First-principles data

1. monoclinic zirconium(IV) oxide (space group P2$_{1}$/c), Cl–Nb defect pair (Cl$_{\mathrm{O}}$–Nb$_{\mathrm{Zr}}$), net charge -2, at the O lattice position having 3 Zr atoms 2.05 to 2.16 Å away: r²SCAN (remark: such values missed their lab check, which had only other elements) initial-state Zr 3d binding-energy shift from the perfect crystal (one atom 2.9 Å from the defect's centre) -0.31 eV, initial-state Zr 3d binding-energy shift from the perfect crystal (one atom 3.6 Å from the defect's centre, the lower in value of 2 sorts there) -1.60 eV, initial-state Zr 3d binding-energy shift from the perfect crystal (one atom 3.6 Å from the defect's centre, the higher in value of 2 sorts there) -0.07 eV, initial-state Zr 3d binding-energy shift from the perfect crystal (one atom 4.0 Å from the defect's centre) -0.83 eV, initial-state Zr 3d binding-energy shift from the perfect crystal (one atom 4.1 Å from the defect's centre) -1.06 eV
2. zircon (ZrSiO$_{4}$), F–La defect pair (F$_{\mathrm{O}}$–La$_{\mathrm{Zr}}$), net charge 0 e: r²SCAN (remark: such values missed their lab check, which had only other elements) initial-state Zr 3d binding-energy shift from the perfect crystal (one atom 3.0 Å from the defect's centre) 0.27 eV